DFT results

| compound | system | method | remark | ground-state intrinsic atomic orbital charge q<sub>IAO</sub> of O [e] |
|---|---|---|---|---|
| La-doped HfO2/SiO2 on Si(001) | O atom (bonded to 2 Si at 1.68 to 1.70 Å and 1 La at 2.69 Å; 2.9 Å from the defect's centre; 0.2 Å into the amorphous SiO2 from the SiO2/HfO2 interface nearest the channel's upper face) at an O vacancy with added H (charge +3; 2.2 Å into the amorphous HfO2 from the SiO2/HfO2 interface nearest the channel's upper face) in a stack | hybrid DFT (HSE06) | one small model of the interface; includes a wider rearrangement of the stack; atoms move off their sites; the passivant doesn't stay bonded at the defect | -0.89 |
| SiO<sub>2</sub> on Si(001) under 1.5% biaxial tensile strain | O atom (bonded to 2 Si at 1.60 to 1.62 Å with an angle of 149°; 4.3 Å from the defect's centre; 4.2 Å into the amorphous SiO2 from the other interface) at interstitial H (charge -1; 5.3 Å into the amorphous SiO2 from the interface) in a stack | hybrid DFT (HSE06) | one small model of the interface | -0.93 |